Calculated properties

Formula	Space group	Case	measured	Functional	Remark	Result
YAg<sub>8</sub>Al<sub>4</sub>	C2/m	Li on the Ag site (Li<sub>Ag</sub>) (12-fold site), 1 out of 16	-	DFT (PBEsol)	-	lattice constant a 10.57 Å; lattice constant b 9.123 Å; lattice constant c 5.293 Å; mean distance from the doped site to its 12 nearest neighbours 2.849 Å; change in volume per atom -0.591 %
FeCu<sub>4</sub>S<sub>4</sub>	I-42m	-	-	r2SCAN meta-GGA	-	net magnetic moment 0.4 μB per atom
GdLuO<sub>3</sub>(001) surface	Pnma	t<sub>film</sub> = 11.2 Å	-	HSE06 hybrid DFT	-	net magnetic moment 1.4 μB per atom
Ga<sub>3</sub>NAsSb	Imm2	-	-	SevenNet-0 (machine-learned potential)	-	formation energy -0.1 eV per atom
Y<sub>7</sub>ScO<sub>12</sub>	Pm	-	-	LAK	doubtful: it includes the strain energy of another functional's geometry	energy of mixing from Sc2O3 and Y2O3 in the Pnma structure 24.19 meV/atom
Sc<sub>2</sub>FePt	Fm-3m	neutral O at an interstitial site (O<sub>i</sub>), 32 atoms per supercell	-	r2SCAN meta-GGA	doubtful: the cells may be in different spin or electronic states, so their differences needn't come from the stated change	density of states within about 0.4 eV of the Fermi level 0.770 states/eV per atom; net spin moment of the cell 5.949 μB
WPt3	I4/mmm	-	-	r2SCAN meta-GGA	-	density of states within about 0.4 eV of the Fermi level 0.625 states/eV per atom
ordered Mg<sub>0.8</sub>Zn<sub>0.2</sub>S<sub>0.2</sub>Te<sub>0.2</sub>Se<sub>0.6</sub>	P1	-	-	HSE06 hybrid DFT	-	median energy of the optical transitions 6.918 eV; energy of mixing from Mg4ZnSSe4 and Mg4ZnSTe4 in the P1 structure 14.95 meV/atom
Ta2NbWC2	P3m1	neutral Ta vacancy (site 1 of 2), 24-atom cell	-	DFT (PBEsol)	-	density of states within about 0.4 eV of the Fermi level 0.394 states/eV per atom
L12 TiRh<sub>3</sub>(111) surface	-	t<sub>film</sub> = 11.0 Å	bulk TiRh3 (Pm-3m): band gap = 0 eV (a metal, no gap)	HSE06 hybrid DFT	-	calculated band gap 0.0 eV
La<sub>2</sub>ScTe<sub>2</sub>S<sub>2</sub>(100) surface	I4/mmm	t<sub>film</sub> = 11.9 Å	-	r2SCAN meta-GGA	-	mean distance to the nearest neighbour 2.745 Å; distance between the film's outermost nuclei 10.06 Å; shortest distance between two atoms 2.396 Å
Hf2Cu2GeSiBiSb	I212121	-	-	PET-OMat-S (machine-learned potential)	-	transverse speed of sound in a polycrystal 1.798 km/s; elastic Debye temperature 225.4 K
Ca5Ir3O12	P-62m	-	-	vdW-DF-cx	-	density of states within about 0.4 eV of the Fermi level 0.536 states/eV per atom
Fe2P2O7	C2/m	Ge substituting for P, 1 in 6	-	r2SCAN meta-GGA	-	net spin moment of the cell 25 μB; largest spin moment on one atom 3.701 μB
Ba<sub>3</sub>Mg<sub>4</sub>Au<sub>4</sub>	Immm	neutral B at an interstitial site (B<sub>i</sub>), 33-atom cell, μ<sub>i</sub> = μ<sub>i</sub>(pure element)	-	HSE06 hybrid DFT	doubtful: it includes the strain energy of another functional's geometry	formation energy 2.1 eV
TcSi	P213	Zn substituting for Si, 1 in 16	-	HSE06 hybrid DFT	-	density of states within about 0.4 eV of the Fermi level 0.471 states/eV per atom